- isolated slab with 8 metal-atom layers built from bulk P21/c Hf0.5Zr0.5O2 in the (011) orientation, ordering: alternating Hf/Zr planes, biaxial strain: +1.5%, adsorbates: none: r²SCAN+rVV10 (remark: the same calculation in HSE06 missed its lab check; the k-mesh can miss a band edge) ionisation potential from the bulk valence band maximum at the higher-vacuum-level face 6.22 eV, IE from the bulk valence band edge (lower-E_vac face) 6.18 eV
- Pca2_1 ZrO2 (001) slab in vacuum (12 cation layers), polarization along c, 1 OH⁻ adsorbed on the positive surface and 1 H⁺ on the negative surface per 27 Å² cell: r²SCAN+rVV10 (remark: not checked against measurements; sensitive to the arrangement of H; the k-mesh can miss a band edge) ionization potential of the positively poled surface 6.81 eV, E_vac − E_VBM at the negative polar surface 6.44 eV, electron affinity of the positive polar surface 2.78 eV, EA (negative polar face) 2.42 eV, computed bandgap energy (counting any surface states) 4.02 eV